Within scalar-relativistic Hartree-Fock, a neutral Os atom interacting with a neutral Pt atom in vacuum (different orbitals for different spins, lowest state found) (remark: unlike r2SCAN's) is found to have a 2M_S at R = 0.6 Å of 4, a 2M_S at R = 1.3 Å of 2, a 2M_S at R = 1.6 Å of 2, a 2M_S at R = 2 Å of 6 and a 2M_S at R = 2.2 Å of 6.

C migration toward the Co/Si-terminated (100) face of CoSi from just beneath it (1.3 C nm⁻², initial state: lowest-energy site 2.15–4.3 Å deep, final state: lowest-energy site ≤ 2.15 Å deep) was studied in BEEF-vdW + harmonic transition-state theory on rescaled rev-vdW-DF2 geometries and vibrations (remark: not checked against measurements), where its log₁₀(k/s⁻¹) at 200 °C equals 10.2, its log₁₀(k/s⁻¹) at 300 °C equals 10.7 and its log₁₀(k/s⁻¹) at 400 °C equals 11.1.

Within r2SCAN on HSE06 geometries, a N-for-O substitution in B4 zinc oxide (charge 0, spin 1/2, about Cs symmetry, nucleus: O with 4 Zn at 1.97 to 1.99 Å, 3.21 Å from the atom with the most spin, mean of 4 alike) (remark: its structure isn't quite that of the measured centre; in a test radical the isotropic part was over 25% off the all-electron value) is found to have an isotropic ¹⁷O HFCC of -3.52 MHz and an A_dip(¹⁷O) (A∥ = A_iso + 2A_dip) of -3.43 MHz.

Within harmonic transition-state theory on RPBE//rev-vdW-DF2, HCN* → CN* + H* on N/Ti-terminated TiN(100) is found to have a decadic logarithm of the forward rate coefficient in s⁻¹ at 200 °C of 8.0, a decadic logarithm of the forward rate coefficient in s⁻¹ at 300 °C of 9.1, a decadic logarithm of the forward rate coefficient in s⁻¹ at 400 °C of 9.9, a common logarithm of the rate constant of the back reaction in s⁻¹ per site, at 300 °C and unit coverages of 6.9 and a log10 of the reaction probability per incident gas molecule at 300 °C of -7.1.

the reaction Rh(CH2CHCHCH2)(Cp)* → Rh(cyclo[CCHCHCHCH])(CH2CHCHCH2)* + H* on Rh(111) was studied in RPBE//rev-vdW-DF2 (remark: this method puts whole depositions too far uphill), where its reaction energy with each species adsorbed separately equals -0.59 eV.

Within r2SCAN+rVV10, wurtzite GaN co-doped with Ca (25% of cation sites) and Si (25% of cation sites) (relaxed lattice parameters and positions (zero stress), one Ga₂₄Ca₁₂Si₁₂N₄₈ SQS, no configurational averaging) is found to have an effective coordination number of N of 2.9 and a mean bond distance of N to its bonded neighbours of 1.874 angstrom.

Within LAK on r2SCAN geometries, an In atom (bonded to 6 O at 2.06 to 2.35 Å) in amorphous InGaZnO4 (cooled at 270 K/ps) (defect-free, quenched sample 2) (remark: such values missed their lab check, which had only other elements; a learned potential made the glass) is found to have a ¹¹⁵In quadrupolar coupling constant C_Q of -237 MHz.

Within DFT (PBEsol), rutile TiO₂ with 1 Ti replaced by Zr in a supercell of 8 formula units ((101) film coherently strained to IrO₂, space group P1̄, ideal rutile axes) (remark: the same calculation in PBEsol on the r2SCAN+rVV10 structure missed its lab check; for one orientation of the dopants) is found to have a clamped-ion permittivity ε_∞,a of 7.07, an ε_∞ along b of 6.79 and an ε_∞ along c of 8.12.